According to LAK, Mo3Ti5 (P4/mmm) (-2.25% uniaxial strain along [001]) has a density of states within about 0.2 eV of the Fermi energy of 1.449 states/eV per atom.
According to OFR2, PbAuSb (F-43m) has a density of states within about 0.2 eV of the Fermi energy of 0.281 states/eV per atom and a mean Fermi velocity ⟨vF⟩ of 6.931 10⁵ m/s.
At the DFT-r2SCAN level, CePtSi (I41md) (at 4.5 GPa) shows a density of states within about 0.2 eV of the Fermi energy of 1.425 states/eV per atom.
At the DFT-r2SCAN level, SnCuU (P63/mmc) (+1% biaxial strain in the (0001) plane) shows a density of states within about 0.2 eV of the Fermi energy of 0.822 states/eV per atom, a degree of spin polarisation around EF of 34.16 %, a highest spin magnetic moment among all atomic sites of 2.508 μB, a strain-induced change in total energy of 1.914 meV/atom and an average of the two in-plane principal stresses (tension taken as positive) of 1.671 GPa.
According to rev-vdW-DF2, CaIrGaSn (Cmc21) (at 1.5 GPa) has a density of states within about 0.2 eV of the Fermi energy of 0.474 states/eV per atom.
According to DFT-PBEsol, Ti3N (P6322) (remark: doubtful: the average over energy may be far from the value at the Fermi level itself, and can even change the other way) has a density of states within about 0.2 eV of the Fermi energy of 0.588 states/eV per atom.
At the DFT-PBEsol level, Co8Ru (I4/mmm) shows a density of states within about 0.2 eV of the Fermi energy of 1.325 states/eV per atom, a degree of spin polarisation around EF of -39.93 % and a highest spin magnetic moment among all atomic sites of 1.702 μB.
At the DFT (LDA) level, RhV (Cmmm) (-0.75% uniaxial strain along [010]) shows a density of states within about 0.2 eV of the Fermi energy of 0.824 states/eV per atom and a mean Fermi velocity ⟨vF⟩ of 2.643 10⁵ m/s.
According to optPBE-vdW, FeCo2Sn (P4/mmm) has a density of states within about 0.2 eV of the Fermi energy of 0.814 states/eV per atom, a mean Fermi velocity ⟨vF⟩ of 2.610 10⁵ m/s, a degree of spin polarisation around EF of -48.87 % and a highest spin magnetic moment among all atomic sites of 2.830 μB.
According to DFT-r2SCAN, SnCd3S3Te (Amm2) has a density of states within about 0.2 eV of the Fermi energy of 0.111 states/eV per atom.
According to DFT (LDA), Heusler InFeCo2 (Fm-3m) has a density of states within about 0.2 eV of the Fermi energy of 0.391 states/eV per atom, a mean Fermi velocity ⟨vF⟩ of 4.926 10⁵ m/s, a degree of spin polarisation around EF of 9.02 %, a VRH shear modulus G of 68.44 GPa, a Young's modulus E in the Hill approximation of 184.7 GPa and a single-crystal elastic constant C11 of 255.8 GPa.
At the WC level, Ag3SbTe4 (C2/m) shows a density of states within about 0.2 eV of the Fermi energy of 0.408 states/eV per atom.
At the DFT-PBEsol level, GaZn3Li4Ca2 (P-4m2) (on the lattice of Ca2Au4Zn3Ga) (remark: doubtful) shows a density of states within about 0.2 eV of the Fermi energy of 0.525 states/eV per atom.
According to DFT-PBEsol, AuSc2Mg2 (I4/mmm) has a density of states within about 0.2 eV of the Fermi energy of 0.977 states/eV per atom, a VRH shear modulus G of 33.47 GPa, a Young's modulus E in the Hill approximation of 84.65 GPa, a single-crystal elastic constant C11 of 92.24 GPa, a single-crystal elastic constant C12 of 46.80 GPa and a single-crystal elastic constant C13 of 47.34 GPa.
According to rMS-RPBEl, AuZnSb (P63mc) has a density of states within about 0.2 eV of the Fermi energy of 0.374 states/eV per atom.
At the DFT-r2SCAN level, NiSi (Pmmn) (+1.2% shear strain between [100] and [001]) shows a density of states within about 0.2 eV of the Fermi energy of 0.258 states/eV per atom, a mean Fermi velocity ⟨vF⟩ of 6.166 10⁵ m/s, a strain-induced change in total energy of 0.647 meV/atom and a tangential stress of 1.522 GPa.
According to rMS-RPBEl, Pd6Ge2Si (P-62m) has a density of states within about 0.2 eV of the Fermi energy of 0.245 states/eV per atom.
At the DFT-HSE06 level, Co2InAsP (Fmm2) (on the lattice of MgCo2AsP) shows a density of states within about 0.2 eV of the Fermi energy of 0.441 states/eV per atom.
At the r2SCAN+rVV10 level, Sn3RuY3Ge2 (P-62m) shows a density of states within about 0.2 eV of the Fermi energy of 0.504 states/eV per atom.
At the LAK level, HgNiPtTi (I-4m2) shows a density of states within about 0.2 eV of the Fermi energy of 0.720 states/eV per atom and a mean Fermi velocity ⟨vF⟩ of 1.564 10⁵ m/s.
According to optB88-vdW, PdAs2O6 (palladium metaarsenate) (P-31m) (+1% biaxial strain in the (10-10) plane, other dimensions held) has a density of states within about 0.2 eV of the Fermi energy of 0.449 states/eV per atom.
At the DFT (LDA) level, InVO3 (P63/mmc) shows a density of states within about 0.2 eV of the Fermi energy of 0.964 states/eV per atom, a degree of spin polarisation around EF of 99.58 % and a highest spin magnetic moment among all atomic sites of 1.679 μB.
At the DFT-r2SCAN level, Al4NAs3 (Amm2) (at 4 GPa) shows a density of states within about 0.2 eV of the Fermi energy of 0.079 states/eV per atom.
According to WC, Al2LaSi2 (P-3m1) has a density of states within about 0.2 eV of the Fermi energy of 0.396 states/eV per atom.